Simulation summary

We ran HISS on the (11-20) wurtsalt ZnZrN₂ surface (6.5 Å film) (remark: doubtful: it includes the strain energy of another functional's geometry) and found that its surface formation energy is 1.62 J/m².
We ran HSE06 hybrid DFT on the (010) Cd₂OS surface (space group Cm, no. 8) (3.9 Å film) and found that its surface formation energy is 0.37 J/m².
When the (110) surface of BaPt2Sb2 (space group C2/m) (14.3 Å film) is calculated with r²SCAN+rVV10+SOC (remark: doubtful: it includes the strain energy of another functional's geometry), the surface formation energy is 0.82 J/m².
We ran DFT (PBEsol) on the (110) RbCl₂F surface (space group P4/mmm, no. 123) (14.0 Å film) and found that its surface formation energy is 0.08 J/m².